Calculated properties

crystal & space group & case & method & remark & isotropic hyperfine constant a(²⁵Mg) [MHz] & ²⁵Mg axial hyperfine parameter b (A∥ = a + 2b) [MHz] \\
\hline
MgO & Fm-3m & B on Mg's site next to interstitial H, charge +1, spin 1/2, about Cs symmetry, nucleus: Mg with 6 O at 2.07 to 2.12 Å, 4.69 Å from the atom with the most spin & r2SCAN on HSE06 geometries & this charge is never the stable one; the isotropic part lacks core polarization & -6.47 & -0.64 \\
diamond (carbon) & - & magnesium–carbon defect pair (Mg$_{\mathrm{C}}$–C$_{\mathrm{i}}$), charge -1, spin 1/2, about Cs symmetry, nucleus: Mg with 11 C at 1.88 to 2.58 Å, part of the defect, 3.57 Å from the atom with the most spin & HSE06 & the isotropic part lacks core polarization & -0.15 & 0.07 \\